DFT results

hexagonal TiMo3Te8 (space group P-6m2, hexagonal), neutral missing Te atom (site 1 of 4), 36-atom supercell
functional: HSE12s
density of states within about 0.4 eV of the Fermi energy: 0.218 states/eV per atom

trigonal HfZrSe3Te (space group P-3m1, trigonal), neutral missing Se atom (site 1 of 3), 36-atom supercell
functional: HSE06+D3(BJ)
density of states within about 0.4 eV of the Fermi energy: 0.276 states/eV per atom

hexagonal CaLaPt4Sn2 (space group P-6m2, hexagonal)
functional: HISS
density of states within about 0.4 eV of the Fermi energy: 0.390 states/eV per atom

tetragonal LaZrGe (space group I4/mmm, tetragonal)
functional: DFT (r2SCAN)
density of states within about 0.4 eV of the Fermi energy: 1.186 states/eV per atom

cubic UW3N8 (space group Pm-3m, cubic)
functional: DFT (PBEsol)
density of states within about 0.4 eV of the Fermi energy: 0.577 states/eV per atom
Γ-point frequency of the computational cell's topmost phonon branch: 751.9 cm⁻¹

rhombohedral Co3Cu3S8 (space group R-3m, rhombohedral), neutral missing S atom (next to 2 Co and 2 Cu), 28-atom supercell
functional: SOGGA
density of states within about 0.4 eV of the Fermi energy: 0.571 states/eV per atom

monoclinic Ca4IrCu (space group C2/c, monoclinic), neutral missing Cu atom, 24-atom supercell
functional: DFT (r2SCAN)
density of states within about 0.4 eV of the Fermi energy: 0.550 states/eV per atom

monoclinic RuIrCu3Al5 (space group Cm, monoclinic)
functional: optPBE-vdW
density of states within about 0.4 eV of the Fermi energy: 0.332 states/eV per atom